DFT results

Within HSE06 ΔSCF on r2SCAN+rVV10 geometries, an O atom (in C7H12HfNO2; bonded to O and Hf) of the adsorbed product of the step O-Hf(C5H5)(NMe2)2* + H2O2 → O-Hf(C5H5)(NMe2)(OOH)* + HNMe2 (earlier: HfCp(NMe2)3 binds at O-H and loses NMe2 as HNMe2) on α-cristobalite SiO2 (101) with silanol number αOH = 4.9 nm⁻² (single silanols) (coverage = 0.61/nm2) (remark: not checked against measurements; the product may have lower forms; less sure, as electrons probably drifted into a level that the hole pulls down) is found to have an O 1s XPS chemical shift vs. O bonded to both H and O in the free H2O2 molecule of -2.85 eV.
An O atom (neighbours Ga at 1.84 Å (which has 4 O), Zn at 2.02 Å (4 O), In at 2.09 Å (6 O)) in low-density non-crystalline InGaZnO4 (mass density 4.75 g/cm³) (no defects, quench #3) was studied in HSE06 ΔSCF on r2SCAN geometries (remark: not checked against measurements; a learned potential made the glass), where its O 1s chemical shift in binding energy, referenced to the average of all O sites in the defect-free film equals -0.19 eV.